[r2SCAN] orthorhombic BaCaCu2 (Amm2): mean Bader basin volume (Ba) = 32.5 Å³, mean Bader basin volume (Ca) = 19.0 Å³, mean Bader basin volume (Cu) = 31.3 Å³
[r2SCAN] Hf2InC (R3m): mean Bader basin volume (Hf) = 14.5 Å³, mean Bader basin volume (In) = 27.4 Å³, mean Bader basin volume (C) = 14.0 Å³
[r2SCAN] orthorhombic Ag5SbSe4 (Cmc21): mean Bader basin volume (Ag) = 20.7 Å³, mean Bader basin volume (Sb) = 27.2 Å³, mean Bader basin volume (Se) = 26.4 Å³
[r2SCAN] orthorhombic Ca2RhPtSn4 (Amm2): mean Bader basin volume (Ca) = 14.2 Å³, mean Bader basin volume (Rh) = 23.2 Å³, mean Bader basin volume (Pt) = 26.6 Å³, mean Bader basin volume (Sn) = 25.7 Å³
[r2SCAN] hexagonal Y6Ir5Ga7 (P63/mcm): mean Bader basin volume (Y) = 14.9 Å³, mean Bader basin volume (Ir) = 24.5 Å³, mean Bader basin volume (Ga) = 16.3 Å³
[r²SCAN+U] monoclinic Rb2Pu2O7 (P21/c): mean Bader basin volume (Rb) = 25.0 Å³, mean Bader basin volume (Pu) = 14.6 Å³, mean Bader basin volume (O) = 15.8 Å³
[r²SCAN+rVV10] triclinic C3H14FGe2InN2O7 (P-1): mean Bader basin volume (F) = 16.5 Å³
[r2SCAN] monoclinic Pd8SnGe2 (C2/m): mean Bader basin volume (Pd) = 16.3 Å³, mean Bader basin volume (Sn) = 16.4 Å³, mean Bader basin volume (Ge) = 12.4 Å³
[r²SCAN+U] triclinic Bi2MnCrO6 (P1): mean Bader basin volume (Bi) = 17.6 Å³, mean Bader basin volume (Mn) = 8.0 Å³, mean Bader basin volume (Cr) = 7.7 Å³, mean Bader basin volume (O) = 12.1 Å³
[r²SCAN+rVV10] monoclinic Rb2TlCdBr6 (P21/c): mean Bader basin volume (Rb) = 29.4 Å³, mean Bader basin volume (Tl) = 23.8 Å³, mean Bader basin volume (Cd) = 16.9 Å³, mean Bader basin volume (Br) = 39.3 Å³
[r²SCAN+rVV10] rhombohedral BiScSe2 (R-3m): mean Bader basin volume (Bi) = 35.7 Å³, mean Bader basin volume (Sc) = 10.4 Å³, mean Bader basin volume (Se) = 31.4 Å³
[r2SCAN] monoclinic NaMgBeF5 (C2/c): mean Bader basin volume (Na) = 8.6 Å³, mean Bader basin volume (Mg) = 4.4 Å³, mean Bader basin volume (Be) = 1.3 Å³, mean Bader basin volume (F) = 15.0 Å³
[r²SCAN+rVV10] La3GeBi (Cmcm): mean Bader basin volume (La) = 28.2 Å³, mean Bader basin volume (Ge) = 35.1 Å³, mean Bader basin volume (Bi) = 45.3 Å³
[r²SCAN+rVV10] triclinic C24H14O4 (P-1): mean Bader basin volume (C) = 9.8 Å³, mean Bader basin volume (H) = 6.2 Å³, mean Bader basin volume (O) = 18.0 Å³
[r2SCAN] monoclinic RbHoP4O12 (P21/c): mean Bader basin volume (Rb) = 26.8 Å³, mean Bader basin volume (Ho) = 12.6 Å³, mean Bader basin volume (P) = 2.9 Å³, mean Bader basin volume (O) = 15.4 Å³
[r2SCAN] tetragonal ScFeRhSi2 (I-4m2): mean Bader basin volume (Sc) = 11.3 Å³, mean Bader basin volume (Fe) = 13.4 Å³, mean Bader basin volume (Rh) = 19.9 Å³, mean Bader basin volume (Si) = 14.6 Å³